Simulation summary

1. CuMg2V2O8 (P21/c): DFT-r2SCAN incompressibility 113 GPa
2. monoclinic AgGa4Sn (C2/m): DFT-r2SCAN ratio of absorption cross-section to particle volume for a small sphere suspended in water at wavelengths of 400 to 700 nm 6.8 μm²/μm³, ratio of absorption cross-section to particle volume for a small sphere suspended in water at wavelengths of 700 to 1350 nm 1.9 μm²/μm³
3. tetragonal YSc3Zn4 (P4/mmm): DFT-r2SCAN reflectivity at 450 nm 47 %, reflectivity at 550 nm 48 %, reflectivity at 633 nm 51 %, reflectivity at 650 nm 51 %
4. cubic YScMgGa (F-43m): DFT-r2SCAN DOS at E_F 0.62 per eV per atom
5. orthorhombic YTi4N6 (Cmcm): DFT-r2SCAN incompressibility 238 GPa
6. trigonal Rb3TlZn2F8 (P-3m1): DFT-r2SCAN E_f -2.6 eV per atom
7. tetragonal Y2Pd3AuGe4 (P-4m2): DFT-r2SCAN ratio of absorption cross-section to particle volume for a small sphere suspended in water at wavelengths of 400 to 700 nm 22 μm²/μm³, ratio of absorption cross-section to particle volume for a small sphere suspended in water at wavelengths of 700 to 1350 nm 6.0 μm²/μm³
8. rhombohedral CsNaPb2Cl6 (R3): r2SCAN+rVV10 hole effective mass in the ab plane 0.63 m₀, m_h* along c 0.56 m₀
9. monoclinic Y2PtSi (P21/m): DFT-r2SCAN partial DOS of Y 4d states at E_F per eV and Y atom 0.28, partial DOS of Pt 5d states at E_F per eV and Pt atom 0.080, partial DOS of Si 3p states at E_F per eV and Si atom 0.24
10. tetragonal Pd7SnBi2As2 (I4/mmm): DFT-r2SCAN partial DOS of Pd 4d states at E_F per eV and Pd atom 0.18, partial DOS of Sn 5s states at E_F per eV and Sn atom 0.027, partial DOS of Sn 5p states at E_F per eV and Sn atom 0.24, partial DOS of Bi 6s states at E_F per eV and Bi atom 0.031, partial DOS of Bi 6p states at E_F per eV and Bi atom 0.43, partial DOS of As 4s states at E_F per eV and As atom 0.014
11. monoclinic NbNi2Te2Se (P21/m): r2SCAN+rVV10 partial DOS of Ni 3d states at E_F per eV and Ni atom 0.59, partial DOS of Nb 4d states at E_F per eV and Nb atom 0.41, partial DOS of Te 5s states at E_F per eV and Te atom 0.009, partial DOS of Te 5p states at E_F per eV and Te atom 0.31, partial DOS of Se 4p states at E_F per eV and Se atom 0.23
12. LiMgBeH5 (C2/c): r2SCAN+SOC spin-splitting energy ΔE (VB) 0.00 meV, spin-splitting coefficient α_VB 0.00 eV Å, spin splitting Δ_CB 0.00 meV, conduction band spin splitting parameter α_c 0.00 eV Å
13. La2NiPd4Sb3 (P-4m2): DFT-r2SCAN plasma frequency 2.69 eV, RMS Fermi velocity 3.30 ×10⁵ m/s, ρλ 26.0 ×10⁻¹⁶ Ω m², lowest plasma frequency ω_p 1.61 eV, maximum plasma energy ħω_p 3.09 eV, electrical resistivity times electron mean free path (ρ·λ) for transport along the best axis 20.3 ×10⁻¹⁶ Ω m²
14. hexagonal KZnBe3F9 (P-6c2): DFT-r2SCAN Pugh ratio (K/G) 2.22, longitudinal elastic wave velocity (v_l) 5.51 km s⁻¹, transverse speed of sound 2.92 km s⁻¹, average speed of sound 3.27 km s⁻¹, Debye temperature (Θ_D) 415 K, minimum lattice thermal conductivity κ_min 1.2 W m⁻¹ K⁻¹
15. NaCo5S8 (C2/m): r2SCAN shifted to the HSE06 gap long-wavelength limit of the optical refractive index n_∞ 3.82, optical permittivity ε_opt 14.6, refractive index n (λ = 589 nm) 4.40, static electronic birefringence 0.432, Δn at 589 nm 1.137, E_onset (direct absorption, α = 1/μm) 1.52 eV
16. monoclinic Cu5P (C2/m): DFT-r2SCAN Cu–P nearest-neighbor distance 2.50 Å, minimum Cu–Cu interatomic distance 2.51 Å
17. monoclinic Cu3Mn(PO4)4 (Pm): r2SCAN+U number of 3d electrons per copper atom in filled states 9.0, barycentre of the filled part of the Cu 3d band referenced to the valence band edge E_v -4.20 eV, number of 3d electrons per manganese atom in filled states 4.8, barycentre of the filled part of the Mn 3d band referenced to the valence band edge E_v -4.29 eV, number of 3p electrons per phosphorus atom in filled states 1.0, barycentre of the filled part of the P 3p band referenced to the valence band edge E_v -5.31 eV
18. tetragonal Ni7AlP2 (I4/mmm): DFT-r2SCAN ratio of absorption cross-section to particle volume for a small sphere suspended in water at wavelengths of 400 to 700 nm 20 μm²/μm³, ratio of absorption cross-section to particle volume for a small sphere suspended in water at wavelengths of 700 to 1350 nm 4.1 μm²/μm³
19. monoclinic Ba3Ag2Ga2 (C2/m): DFT-r2SCAN imaginary part of the interband dielectric function at 3 eV 8.5, imaginary part of the interband dielectric function at 5 eV 4.2
20. tetragonal Y5Mg4Ru4 (I4/m): DFT-r2SCAN shear modulus 31.4 GPa, elastic modulus 83.4 GPa, transverse contraction ratio 0.33, crystallographic density D_x 5.67 g/cm³, B 79.9 GPa, universal anisotropy index A^U 0.77
21. monoclinic YbBiO4 (P2/c): DFT-r2SCAN number of 5d electrons per ytterbium atom in filled states 1.1, barycentre of the filled part of the Yb 5d band referenced to the valence band edge E_v -3.03 eV, number of 4f electrons per ytterbium atom in filled states 13, barycentre of the filled part of the Yb 4f band referenced to the valence band edge E_v -1.29 eV, number of 6s electrons per bismuth atom in filled states 1.0, barycentre of the filled part of the Bi 6s band referenced to the valence band edge E_v -8.90 eV
22. Fe10AlB3 (Fm-3m): r2SCAN+SOC orbital moment μ_L of Al for spins parallel to the a axis 0.003 Bohr magnetons
23. cubic La4IrAg (F-43m): DFT-r2SCAN atomic volume 30 Å3/atom
24. YSc2S4 (Cmcm): DFT-r2SCAN partial DOS of Y 4d states at E_F per eV and Y atom 0.32, partial DOS of Sc 3d states at E_F per eV and Sc atom 1.05, partial DOS of S 3p states at E_F per eV and S atom 0.054
25. tetragonal La2Zn4GaGe3 (P-4m2): DFT-r2SCAN ρλ product along the least favorable axis 72.2 ×10⁻¹⁶ Ω m²
26. trigonal La2SbS (P-3m1): r2SCAN+rVV10 number of 5d electrons per lanthanum atom in filled states 2.0, centroid of the occupied La 5d PDOS (E_F = 0) -2.87 eV, number of 4f electrons per lanthanum atom in filled states 0.2, centroid of the occupied La 4f PDOS (E_F = 0) -1.99 eV, number of 5s electrons per antimony atom in filled states 1.5, centroid of the occupied Sb 5s PDOS (E_F = 0) -8.85 eV
27. tetragonal YRh3As (I4mm): DFT-r2SCAN elastic constant C11 213 GPa, elastic constant C12 138 GPa, elastic constant C13 137 GPa, elastic constant C33 269 GPa, elastic constant C44 51.7 GPa, elastic constant C66 84.2 GPa
28. tetragonal Lu3Ir2Hg (P4/mmm): DFT-r2SCAN plasma frequency 4.69 eV, RMS Fermi velocity 6.25 ×10⁵ m/s, ρλ 15.6 ×10⁻¹⁶ Ω m², lowest plasma frequency ω_p 4.45 eV, maximum plasma energy ħω_p 4.81 eV, electrical resistivity times electron mean free path (ρ·λ) for transport along the best axis 14.8 ×10⁻¹⁶ Ω m²
29. Mn2Nb3VO12 (Pc): r2SCAN+U E_f -2.7 eV per atom
30. rhombohedral W6Mn7 (R-3m): DFT-r2SCAN incompressibility 186 GPa
31. trigonal AgIn(BF4)2 (P-3): r2SCAN shifted to the HSE06 gap E_onset (direct absorption, α = 1/μm) 6.38 eV, calculated excess of the optical onset over the energy gap 1.38 eV, E_onset (direct absorption, α = 10/μm) 6.55 eV, linear absorption coefficient (direct transitions, 589 nm) 0.00 per μm, limiting efficiency of a 0.5-micrometre-thick solar cell based on the direct absorption spectrum 0.0 %
32. orthorhombic Li4Mn(BO3)2 (Pnnm): r2SCAN+U conduction-band density-of-states effective mass 0.63 m₀, N_c at 300 K 1.3e+19 per cm³, gap to the next-higher conduction band in the same spin channel 0.49 eV, hole effective mass m_p* 3.1 m₀, hole density-of-states effective mass 7.7 m₀, valence band effective density of states N_v at 300 K 5.4e+20 per cm³